- Li₂BeSnTe₄ [I-4, No. 82]: PBEsol+SOC computed smallest direct gap 1.107 eV